Computed values

As substituting for Si at the Σ5 (001) twist grain boundary in diamond-cubic Si (charge 0, one solute atom per 1.48 nm²) was studied in HSE06 (remark: not checked against measurements; a carrier is delocalized, so it depends on the cell's size), where its E<sub>seg</sub>,min (from a bulk Si substitutional site, negative if bound) equals -0.31 eV.